Calculated properties

With HSE06 hybrid DFT, we obtain for a two-dimensional crystal of Cr$_2$I$_2$ClBr$_3$ a calculated bandgap energy of 2.59 eV. With DFT (PBEsol), we obtain for a two-dimensional crystal of In$_4$Ga$_2$Se$_3$S$_3$ a calculated bandgap energy of 1.45 eV. Calculations on the (001) surface plane of clausthalite (PbSe) (thickness t = 9.3 Å) with HSE06 hybrid DFT yield a calculated bandgap energy of 1.17 eV. When bulk PbSe (Fm-3m) is measured, the band gap is 0.27 eV (approximate). Calculations on Cd$_2$STe in Pmn2$_1$ with DFT (PBEsol) yield a calculated bandgap energy of 0.32 eV.